Simulation summary

At the HSE03 level, the TaPd3 (10-10) surface [P6_3/mmc, no. 194] (14.2 Å film) shows a work function Φ of 4.76 eV.

According to r2SCAN meta-GGA, a (10-11) slab of Ba2Sr7 (about 10 Å thick ({811} on the underlying cubic axes), with Y for the outermost Sr) has a work function Φ of 2.60 eV.

According to DFT-LDA, the Ti2VSn (110) surface [P4/mmm, no. 123] (11.7 Å film) has a work function Φ of 4.76 eV.

At the r2SCAN meta-GGA level, the (001) surface of Sc5ZrRu6 [Immm] (20.2 Å film) shows a work function Φ of 4.05 eV.